Calculated properties

1. metal–ferroelectric–metal stack (P4mm PbZr0.5Ti0.5O3 (001) film, TiC (001) electrodes, short-circuited), 16 cation planes thick, ending in (Zr,Ti)O2 below and PbO above, ordered alloy, rock-salt TiC strained to fit the film, abrupt single-domain model, polarized toward the top interface, planes counted from the interface that the polarization points away from: r2SCAN+rVV10 (remark: not checked against measurements; the electrode is strained by up to 7.7%) out-of-plane polar offset Δz(cation–anion) at cation plane 1 0.37 Å, out-of-plane polar offset Δz(cation–anion) at cation plane 2 0.41 Å, out-of-plane polar offset Δz(cation–anion) at cation plane 3 0.33 Å, out-of-plane polar offset Δz(cation–anion) at cation plane 4 0.42 Å, out-of-plane polar offset Δz(cation–anion) at cation plane 5 0.32 Å, out-of-plane polar offset Δz(cation–anion) at cation plane 6 0.42 Å
2. shorted metal/ZnO/metal structure ((0001)-oriented wurtzite film, Re(0001) electrodes), 8 cation planes thick, hcp Re strained to fit the film, single domain, planes counted from the interface that the polarization points away from: r2SCAN+rVV10 (remark: not checked against measurements; an interface reacted) out-of-plane polar offset Δz(cation–anion) at cation plane 1 1.01 Å, out-of-plane polar offset Δz(cation–anion) at cation plane 2 0.65 Å, out-of-plane polar offset Δz(cation–anion) at cation plane 3 0.65 Å, out-of-plane polar offset Δz(cation–anion) at cation plane 4 0.65 Å, out-of-plane polar offset Δz(cation–anion) at cation plane 5 0.64 Å, out-of-plane polar offset Δz(cation–anion) at cation plane 6 0.64 Å
3. a shorted capacitor of tetragonal (P4mm) BaTiO3 (001) on SrO-ended SrRuO3(001) and under Ir(001), 17 cation planes thick, ending in TiO2, cubic perovskite SrRuO3 and fcc Ir strained to fit the film, abrupt single-domain model, polarized away from the top interface, reached by spontaneous reversal from the opposite polarity, planes counted from the interface that the polarization points away from: r2SCAN+rVV10 (remark: not checked against measurements) out-of-plane polar offset Δz(cation–anion) at cation plane 1 0.03 Å, out-of-plane polar offset Δz(cation–anion) at cation plane 2 0.14 Å, out-of-plane polar offset Δz(cation–anion) at cation plane 3 0.12 Å, out-of-plane polar offset Δz(cation–anion) at cation plane 4 0.11 Å, out-of-plane polar offset Δz(cation–anion) at cation plane 5 0.13 Å, out-of-plane polar offset Δz(cation–anion) at cation plane 6 0.11 Å
4. shorted MIM capacitor with a wurtzite AlN(0001) dielectric and Pt(111) electrodes, 8 cation planes thick, fcc Pt strained to fit the film, single domain, with 1/3 F added for each outermost cation at its top interface, polarized away from the top interface, planes counted from the interface that the polarization points away from: r2SCAN+rVV10 (remark: not checked against measurements; an interface reacted) out-of-plane polar offset Δz(cation–anion) at cation plane 1 1.03 Å, out-of-plane polar offset Δz(cation–anion) at cation plane 2 0.59 Å, out-of-plane polar offset Δz(cation–anion) at cation plane 3 0.59 Å, out-of-plane polar offset Δz(cation–anion) at cation plane 4 0.59 Å, out-of-plane polar offset Δz(cation–anion) at cation plane 5 0.59 Å, out-of-plane polar offset Δz(cation–anion) at cation plane 6 0.59 Å